Crystal & Space group & System & Theory & Remark & Result \\
\hline
ordered Sn$_{0.1}$Si$_{0.4}$Ge$_{0.5}$ & I-4, no. 82 & +2% uniaxial strain along [100], other dimensions held & GFN1-xTB (tight binding) & - & hole mass (harmonic mean over directions) 0.171 m_e; energy relative to the unstrained cell 3.408 meV/atom; uniaxial stress, positive in tension 2.255 GPa \\
ordered Mg$_{0.25}$Cd$_{0.5}$Zn$_{0.25}$Se & I-4, no. 82 & - & GLLB-SC & - & hole mass (harmonic mean over directions) 0.354 m_e \\
Sn$_2$TiSiO$_8$ & P-1, no. 2 & - & BLYP & - & hole mass (harmonic mean over directions) 1.768 m_e \\
SiTe2 & I-42d & - & revPBE & - & hole mass (harmonic mean over directions) 0.485 m_e \\
B-Ta$_2$O$_5$ & - & at 2 GPa & r²SCAN & - & hole mass (harmonic mean over directions) 4.285 m_e \\
ordered Cd$_{0.5}$Zn$_{0.5}$WO$_4$ & P2, no. 3 & +3% uniaxial strain along [010] & LDA & - & hole mass (harmonic mean over directions) 1.013 m_e; energy relative to the unstrained cell 3.473 meV/atom; uniaxial stress, positive in tension 3.331 GPa \\
ordered Ba$_{0.5}$Ca$_{0.5}$TiO$_3$ & P4/mmm, no. 123 & +1% uniaxial strain along [001] & PBEsol & doubtful & hole mass (harmonic mean over directions) 1.167 m_e \\
ordered GeS$_{0.5}$Se$_{0.5}$ & P2$_1$/m, no. 11 & +2.4% biaxial strain in the (001) plane & PW91 & - & hole mass (harmonic mean over directions) 0.604 m_e \\
ZrCe$_3$O$_8$ & C2/m, no. 12 & - & PBEsol & doubtful & hole mass (harmonic mean over directions) 1.742 m_e \\
GeSi$_6$C$_7$ & R3m, no. 160 & - & GFN1-xTB (tight binding) & - & hole mass (harmonic mean over directions) 0.919 m_e \\
ordered Mg$_{0.5}$Cd$_{0.5}$Sn$_{0.5}$Ge$_{0.5}$O$_3$ & R3, no. 146 & - & PBEsol & - & hole mass (harmonic mean over directions) 1.944 m_e \\
ordered Ge$_{2.5}$Sn$_{0.5}$N$_4$ & Pm, no. 6 & -0.5% biaxial strain in the (100) plane & r²SCAN & doubtful & hole mass (harmonic mean over directions) 4.505 m_e \\